Simulation summary

hydroxylated monoclinic HfO2(001), with 7.6 bridging OH per nm², after replacing 0.9 OH per nm² by Br, 1.05 nm² cell
functional: r2SCAN+rVV10
remark: from a provisional projection
⟨ICOHP⟩ of Br–Hf bonds, added Br bound to 1 Hf: -2.80 eV
average covalent bond order ICOBI between Br and Hf for newly added Br bonded to 1 Hf: 0.48